Computed values

compound; symmetry; functional; remark; ΔH_f [eV/atom]; experimental value
Ag2HgSiS3Te; Cm; LDA; -; -0.3; -
zirconium vanadium antimonide ZrVSb; No. 139; r2SCAN+D3(BJ)-ATM; -; -0.6; -
La₂CuPS₅; No. 46; GGA-PBEsol; -; -1.4; -
cadmium tin arsenide CdSnAs₂; No. 115; r²SCAN; -; -0.2; CdSnAs2 (I-42d): formation enthalpy -60.7 kJ/mol
titanium vanadium carbide Ti₅VC₃; No. 157; HSE; -; -0.7; -
La-Mg compound LaMg; No. 74; optB88-vdW; -; -0.1; LaMg (Pm-3m): formation enthalpy -17.991 kJ/mol (298 K)
Na2CdI4; I-42m; HSE; -; -1.2; -
B5N3AsP; Amm2; PET-OMAD-S (machine-learned potential); -; -0.5; -
ZrMoCN; No. 174; BEEF-vdW; -; -0.5; -
Cu₂SiS₂Te; No. 44; GGA-PBEsol; -; -0.3; -
Si₄GePt₃; No. 146; LAK; doubtful: it includes the strain energy of another functional's geometry; -0.1; -
strontium gold cobalt silicide Sr₂AuCoSi₂; No. 115; AM05; "not the ground state; doubtful: it includes the strain energy of another functional's geometry"; -0.4; -